DFT results

O vacancy with added 2 H near the interface of amorphous SiO2 on amorphous InGaZnO4 (model 2), 1.2 Å from interface 1 on the amorphous InGaZnO4 side; DFT-HSE06 (remark: one site in one model; the defect moves or rebonds away from this site; a nearby site is lower; a lower structure may be missing; the passivant doesn't stay bonded at the defect; an unsure charge correction; not checked against measurements); E_bind (>0 if bound) with respect to 2 separate H_i at 5.0 Å inside a-InGaZnO4, EF at the a-InGaZnO4 valence-band maximum 0.42 eV; H binding energy, positive when bound, referenced to 2 separate H_i 5.0 Å into a-InGaZnO4, EF at the CBM of a-InGaZnO4 0.42 eV